First-principles data

Task: estimate the DFT (r2SCAN) result for Cs3Er(AsO4)2 (P-3m1).
Answer: volume 18.8 Å^3/atom

Q: What does r2SCAN+rVV10 give for C10H8N2O8Se2V2 (P-1)?
A: The Néel temperature is 5.4 K, the magnetic transition temperature (MFA) is 11 K, the θCW is -9.6 K, the energy width of the spin-wave spectrum is 6.5 meV, the maximum magnon velocity is 3.0 km s⁻¹ and the velocity of the slowest spin waves is 0.53 km s⁻¹.